orthorhombic Ni2AuSn [Cmcm] by DFT (PBE) (remark: doubtful: it includes the strain energy of another functional's geometry) -> formation enthalpy 0.00 eV atom⁻¹
PtPdS4 [P2/m], sheet, 1 layer by DFT (PBE) (remark: doubtful: it includes the strain energy of another functional's geometry) -> formation enthalpy -0.32 eV atom⁻¹
trigonal Pt2Ga3 [P-3m1] by DFT (PBE) (remark: doubtful: it includes the strain energy of another functional's geometry) -> formation enthalpy -0.57 eV atom⁻¹
Cs2TeSe2 [Cmc21] by revPBE (remark: doubtful: it includes the strain energy of another functional's geometry) -> formation enthalpy -0.83 eV atom⁻¹
trigonal SnSiC2 [P3m1] by DFT (PBEsol) (remark: doubtful: it includes the strain energy of another functional's geometry) -> formation enthalpy 0.41 eV atom⁻¹
trigonal MoSi2C3 [P3m1] by DFT (PBE) -> formation enthalpy 0.09 eV atom⁻¹
monoclinic LaYO3 [P2/m] by DFT (PBEsol) -> formation enthalpy -3.56 eV atom⁻¹
Td-WSe2 by PET-OMat-S+D3(BJ) (machine-learned potential) -> formation enthalpy -0.45 eV atom⁻¹ [observed: WSe2 (P63/mmc): formation enthalpy = -185.5 kJ/mol (powder, 298.15 K, fluorine combustion calorimetry)]
WMoO6 [Pmn21], sheet, 1 layer by DFT-LDA (remark: doubtful: it includes the strain energy of another functional's geometry) -> formation enthalpy -2.30 eV atom⁻¹
hexagonal Na6SiTe [P-6m2] by PET-OMat-S (machine-learned potential) -> formation enthalpy -0.27 eV atom⁻¹
cubic Hf3ZrN4 [Pm-3m] by DFT (PBEsol) -> formation enthalpy -1.97 eV atom⁻¹
tetragonal Fe5Co2PtNi2 [P4mm] by SevenNet-0 (machine-learned potential) -> formation enthalpy -0.06 eV atom⁻¹
hexagonal TaNbC2 [P-6m2] by DFT (PBE) -> formation enthalpy -0.22 eV atom⁻¹
orthorhombic HfZrTi2O8 [Imm2] by r2SCAN meta-GGA -> formation enthalpy -3.57 eV atom⁻¹
rhombohedral Y2ScGaN4 [R-3m] by r2SCAN meta-GGA -> formation enthalpy -1.53 eV atom⁻¹
triclinic Ge2TiSiN4O2 [P1] by SevenNet-l3i5 (machine-learned potential) -> formation enthalpy -1.13 eV atom⁻¹